DFT results

Task: estimate the r2SCAN+rVV10 result for ordered TiS0.5SeTe0.5 in P3m1.
Answer: lowest optical-branch frequency at the BZ center (negative for an imaginary mode) 23.06 cm^-1

Task: estimate the PBE0 result for Rb2Ba2BiSb in P-4m2 (on the lattice of K2Ba2BiSb).
Answer: calculated E_g^dir 2.012 eV

Task: estimate the vdW-DF-C09 result for La3PS2 in C2/m.
Answer: calculated band-gap energy 0.00 eV

Task: estimate the SevenNet-0 (machine-learned potential) result for TiNbNi in Ima2.
Answer: isotropic shear modulus μ (Hill approximation) 33.61 GPa, E_VRH 94.86 GPa, VRH Poisson's ratio 0.411, isotropic aggregate V_P 5.553 km s⁻¹, S-wave velocity of the polycrystalline material 2.158 km s⁻¹ and elastic-constant Debye temperature T_D 293.4 K

Q: What does GGA-PBEsol give for AuIn2Sn2Sb in R-3m (remark: doubtful)?
A: The density of states within about 0.2 eV of the Fermi energy is 0.398 states/eV per atom.

Task: estimate the HSE result for ordered Sc0.5In0.25Al0.25N in P2/m.
Answer: calculated band-gap energy 2.60 eV

Q: What does HSE give for NaCl2 in I4/mmm?
A: The crystal density is 1.814 g/cc, the mean NN distance is 2.526 Å, the lattice parameter a is 3.942 Å, the lattice parameter c is 22.12 Å and the average distance from the Na site to its 5 nearest neighbors is 2.796 Å.

Task: estimate the WC result for Ba2As in I4/mmm.
Answer: density of states within about 0.4 eV of the Fermi energy 0.608 states/eV per atom

Task: estimate the r2SCAN+SOC result for KNaS in Pnma.
Answer: mean atomic volume 34.3 A^3/atom

Q: What does HSE12s give for Ta6NiPt3 in Amm2 (under biaxial strain of -1.5% in the (100) plane)?
A: The density of states within about 0.2 eV of the Fermi energy is 0.607 states/eV per atom, the E_strained − E_unstrained is 10.37 meV/atom and the average of the two in-plane principal stresses (tension taken as positive) is -6.537 GPa.

Q: What does GGA-PBEsol give for YTi2Fe3 in P4/mmm?
A: The compression modulus is 159 GPa.

Q: What does DFT-LDA give for Sb3PS2Se4 in Cm?
A: The heat of formation is -0.20 eV/atom.

Q: What does PET-OMAD-S (machine-learned potential) give for W2CuAl in Pmmm?
A: The mean atomic volume is 14.4 A^3/atom.

Q: What does HSE give for BaZnIn in C2/m?
A: The mean atomic volume is 30.3 A^3/atom.

Q: What does PBEsol+DMFT give for RuPt2Au in P4/mmm?
A: The maximum dynamically screened moment of a d shell in the paramagnetic state is 0.322 Bohr magnetons, the highest instantaneous on-site magnetic moment of the d electrons is 1.622 Bohr magnetons and the mass enhancement m*/m is 1.162.

Q: What does r2SCAN+rVV10 give for Mn3Co in Pm-3m (remark: doubtful)?
A: The heat of formation is 0.42 eV/atom.